Calculated properties

Within r²SCAN, IrSi$_2$ in No. 225 is found to have a volume of 15.2 Å³ per atom. Within r²SCAN, Ag$_2$HfF$_6$ in No. 15 is found to have an energy of formation of -2.81 eV per atom. RbNaMo3O10 in Pnma was studied in r²SCAN, where its gap slope with pressure equals -6.2 meV/GPa, its calculated gap slope with log volume equals 0.19 eV, its calculated least direct gap slope with log volume equals 0.38 eV and its hydrostatic bulk modulus equals 31.3 GPa. Within r2SCAN+rVV10, LiAgIn$_2$Se$_4$ in No. 82 is found to have a distance to the next valence band of 0.00 eV. Ce$_5$Y$_2$O$_{13}$ in No. 160 was studied in r²SCAN, where its electron mass (in the ab plane) equals 7.9 m_e. Within r²SCAN, YbPd$_5$Ga$_2$ in No. 139 is found to have a states at the Fermi level per eV per atom of its element (Yb 5d) of 0.47, a states at the Fermi level per eV per atom of its element (Yb 4f) of 3.96, a states at the Fermi level per eV per atom of its element (Pd 4d) of 0.22, a states at the Fermi level per eV per atom of its element (Ga 4s) of 0.070 and a states at the Fermi level per eV per atom of its element (Ga 4p) of 0.36. ScZr2Ni4Si4 in Immm was studied in r²SCAN, where its nearest neighbours (Ni–Si) equals 2.35 Å, its nearest neighbours (Sc–Si) equals 2.73 Å and its nearest neighbours (Zr–Si) equals 2.79 Å. Tl$_2$Sr$_3$O$_6$ in No. 55 was studied in r²SCAN, where its distance to the next valence band equals 0.02 eV. Within r²SCAN, Ti$_3$TaRu$_4$ in No. 139 is found to have a mean Bader charge (Ti) of 1.45 e, a mean Bader charge (Ta) of 1.18 e and a mean Bader charge (Ru) of -1.39 e. Gd$_6$IrO$_{12}$ in No. 148 was studied in r²SCAN, where its mean Bader charge (Gd) equals 2.15 e, its mean Bader charge (Ir) equals 2.29 e and its mean Bader charge (O) equals -1.27 e. C$_{28}$H$_{22}$N$_8$O$_6$ in No. 2 was studied in r2SCAN+rVV10, where its electron density of states mass equals 11 m_e, its effective density of conduction states at 300 K equals 9e+20 per cm³, its distance to the next conduction band equals 0.03 eV, its hole density of states mass equals 19 m_e, its effective density of valence states at 300 K equals 2.1e+21 per cm³ and its distance to the next valence band equals 0.00 eV. Within r²SCAN, BaZnGa in Imm2 is found to have a bulk modulus of 31 GPa. BaSrPd$_2$As$_2$ in No. 164 was studied in r2SCAN+rVV10, where its electrons per atom (filled shells, Ba 5p) equals 6.0, its band centre from the Fermi level (filled shells, Ba 5p) equals -13.10 eV, its electrons per atom (filled shells, Pd 4d) equals 9.4, its band centre from the Fermi level (filled shells, Pd 4d) equals -2.74 eV, its electrons per atom (filled shells, As 4s) equals 1.7 and its band centre from the Fermi level (filled shells, As 4s) equals -10.54 eV. Nb$_6$MnGa$_2$ in No. 189 was studied in r²SCAN, where its energy of formation equals -0.19 eV per atom. Within r2SCAN+rVV10, PaCBr in No. 12 is found to have a net moment of 0.00 μB per atom. LaAuBi in No. 12 was studied in r2SCAN+rVV10, where its volume equals 27.6 Å³ per atom.